compound  symmetry  case  functional  remark  ω_max(Γ) [1/cm]
BCuS₂  I4̄2d, #122  +2% isotropic strain within the (110) plane  r²SCAN  without LO-TO splitting  642
BaBr₂Sr  R3̄m, #166  -  MACE-MPA-0 (machine-learned potential)  doubtful: it relaxed to a cell whose proportions differ from the given one's by over 8%; without LO-TO splitting  96
H  P6₃/mmc, #194  at p = 1 GPa  sX-LDA  without LO-TO splitting  4473
Sr2SiF8  C2/m  +3% uniaxial strain along [001], other dimensions held  SevenNet-l3i5 (machine-learned potential)  without LO-TO splitting  776
BiPSe₃  R3m, #160  at p = 3 GPa  DFT-LDA  without LO-TO splitting  302
Nd₂PSb  P4/mmm, #123  -  MACE-MPA-0 (machine-learned potential)  not the ground state; without LO-TO splitting  160
L12 MnPt₃  Pm3̄m, #221  -1% isotropic strain within the (111) plane  GGA-PBEsol  without LO-TO splitting  219
Ag₂GaLuSe₂Te₂  C2, #5  -  GGA-PBEsol  without LO-TO splitting  219